DFT results

crystal  space group  case  method  calculated band gap [eV]
LiAuP2  C2/m  (010)-oriented surface, 11.3 Å film  DFT-HSE06  0.00
Y2Zr2N3  C2/m  (001)-oriented surface, 5.5 Å film  DFT-HSE06  0.00
Zn2Ga2N2SO  Pm  -  HSEsol  1.43
Co7IrGe8  R3  -  DFT-PBEsol  0.00